According to r²SCAN, orthorhombic ZnBe<sub>2</sub>S<sub>3</sub> [Cmc2<sub>1</sub>, orthorhombic] has a vertical energy gap from the conduction band edge to the next band up of 1.18 eV, a closest approach in energy of the top valence band to the next lower band around the VBM of 0.00 eV, a hole effective mass in the lightest direction of 0.85 m_e, a maximum eigenvalue of the hole effective-mass tensor of 1.49 m_e, an absolute VBM offset between spin channels of 0.00 eV and an energy separation to the next band at the valence band maximum of 0.00 eV.